Calculated properties

Ni3Mo in P6_3/mmc | PET-OMat-S (machine-learned potential) | shear modulus (Hill average): 85.57 GPa | Young's modulus (Hill average): 227.8 GPa | energy relative to the Pmmn structure: 82.15 meV/atom | Poisson's ratio (Hill average): 0.331 | longitudinal speed of sound in a polycrystal: 5.958 km/s | transverse speed of sound in a polycrystal: 2.994 km/s
AlIrLu in P-62m | N12 | volume: 18.0 Å³/atom
chalcopyrite copper aluminum diselenide in I-42d | SevenNet-0 (machine-learned potential) | elastic constant C44: 30.24 GPa | Poisson's ratio (Hill average): 0.344 | longitudinal speed of sound in a polycrystal: 4.493 km/s | transverse speed of sound in a polycrystal: 2.194 km/s | elastic Debye temperature: 260.9 K
YV2Al4 in I4/mmm | MACE-MPA-0 (machine-learned potential) (remark: without LO-TO splitting) | top optical phonon: 325 cm-1
C12H24MnN6O2S4 in P2_1/c | HSE06+D3(BJ) | net moment: 0.10 μB/atom
Ag2Au6InSb in C2 | HSE06 | volume: 18.7 Å³/atom
AgCo2Ta2 in P4/mbm | HSE06 | bulk modulus: 214 GPa
Al2CuIr2MnZr2 in P-4m2 | r²SCAN | energy of formation: -0.69 eV/atom